DFT results

| crystal | symmetry | case | theory | result | measured |
|---|---|---|---|---|---|
| zinc-blende InP | F-43m | +2% uniaxial strain along [111] | PBEsol | GH 32.23 GPa; polycrystalline Young's modulus (Hill) 82.72 GPa; E_strained − E_unstrained 3.206 meV/atom; applied uniaxial stress (σ > 0 for tension) 2.113 GPa; νH 0.283 | unstrained InP (F-43m): Poisson's ratio 0.36; unstrained InP (zincblende, F-43m): shear modulus 36.5 GPa (isotropic polycrystal average), Young's modulus 93.8 GPa (isotropic polycrystal average) |
| ZnSiN2 | R3m | +4.5% biaxial strain in the (11-20) plane | PBEsol | GH 84.39 GPa; polycrystalline Young's modulus (Hill) 203.6 GPa; E_strained − E_unstrained 43.65 meV/atom; mean in-plane normal stress in the tension-positive convention 14.20 GPa; νH 0.206 | - |